Calculations on tetragonal Y<sub>3</sub>Co<sub>4</sub>B<sub>4</sub>N<sub>3</sub> (I4/mmm) with DFT (r2SCAN) yield a volume of 10.8 Å³/atom.